DFT results

At the DFT (PBEsol) level, MnNi2Zn (Fm-3m, no. 225) shows a DOS near EF (about ±0.4 eV) of 0.616 states/eV per atom, a degree of spin polarisation around EF of -22.01 % and a maximum spin magnetic moment on a single atom of 3.252 μB.

At the HSE06 hybrid DFT level, a (100) slab of Ca3Mg2In3 (Immm, no. 71) (11.7 Å thick) shows a DOS near EF (about ±0.2 eV) of 0.516 states/eV per atom.

According to HSE06 hybrid DFT, LuAu3 (Pmmn, no. 59) has an E_form of -0.71 eV atom⁻¹.

According to SevenNet-l3i5 (machine-learned potential), a neutral Mn-on-Y antisite in BaYMnS4 (P21/m) (28-atom cell, from the pure elements) has a formation energy of 4.64 eV.

According to DFT (PBEsol), a (100) thin film of Ta2WMo6 (thickness t ≈ 12 Å (ordered-cell indices), Co substitution at the outermost Mo sites) has a WF of 4.54 eV.

According to r2SCAN+rVV10, K_Hf (15-fold site) in Hf5Si3 (P6_3/mcm, no. 193) (1 in every 20 substituted) has a DOS near EF (about ±0.4 eV) of 0.462 states/eV per atom.

According to GW (G₀W₀@r2SCAN), Pb4Zr3TiO12 (Cm) has a computed largest Eg near the Fermi energy of 3.822 eV and a computed energy separation between the highest filled and lowest empty states of 3.822 eV.

According to MACE-MPA-0 (machine-learned potential), Ni_Cu (site 1 of 2) in luzonite Cu3AsS4 (1 in every 15 substituted) has a substitution energy of 0.15 eV.